{"formula": "ordered Hf₀.₅Zr₀.₅O₂", "sg": "Pc", "case": "Ta_Hf-La_Hf, polar orthorhombic phase, Hf and Zr in alternate (001) planes, charge +1, spin 1/2, about C1 symmetry, nucleus: Zr with 7 O at 2.03 to 2.29 Å, 4.03 Å from the atom with the most spin", "xc": "DD-PBE0 on HSE06 geometries", "remark": "a lower, rearranged state exists; the isotropic part is numerically unsure by about 3 MHz; the isotropic part lacks core polarization", "isotropic component of the ⁹¹Zr hyperfine tensor [MHz]": -13.8}
{"formula": "monoclinic ZrO₂", "case": "Ta_Zr-N_O, charge +1, spin 1/2, on the O site with 3 Zr at a mean 2.09 Å, about C1 symmetry, nucleus: Zr with 6 O at 2.03 to 2.26 Å and 1 N at 2.25 Å, 2.25 Å from the atom with the most spin", "xc": "PBEsol on HSE06 geometries", "remark": "hardly checked against measurements for such a metal; this charge is never the stable one; the isotropic part is numerically unsure by about 3 MHz; the isotropic part lacks core polarization", "isotropic component of the ⁹¹Zr hyperfine tensor [MHz]": 7.03}
{"formula": "zircon (ZrSiO₄)", "case": "V_Si-V_O, charge -1, spin 1/2, about C1 symmetry, nucleus: Zr with 8 O at 2.07 to 2.28 Å, 2.07 Å from the atom with the most spin", "xc": "r2SCAN on HSE06 geometries", "remark": "this charge is never the stable one; the isotropic part is numerically unsure by about 3 MHz; the isotropic part lacks core polarization; in a test radical the isotropic part was over 25% off the all-electron value", "isotropic component of the ⁹¹Zr hyperfine tensor [MHz]": 2.49}
{"formula": "ferroelectric orthorhombic HfO₂", "case": "Zr_Hf-Si_Hf, charge -1, spin 1/2, about C1 symmetry, nucleus: Zr with 7 O at 2.06 to 2.26 Å, part of the defect, 3.26 Å from the atom with the most spin", "xc": "DD-PBE0 on HSE06 geometries", "remark": "the isotropic part is numerically unsure by about 3 MHz; the electron may be partly the host's own; the isotropic part lacks core polarization", "isotropic component of the ⁹¹Zr hyperfine tensor [MHz]": 2.00}
{"formula": "hexagonal La2O3", "sg": "P-3m1", "case": "Hf on La's site next to Zr on La's site, charge +1, spin 1/2, about Cs symmetry, nucleus: Zr with 5 O at 2.05 to 2.16 Å, part of the defect and with the most spin", "xc": "PBEsol on HSE06 geometries", "remark": "this charge is never the stable one; the isotropic part is numerically unsure by about 3 MHz; the isotropic part lacks core polarization", "isotropic component of the ⁹¹Zr hyperfine tensor [MHz]": -4.50}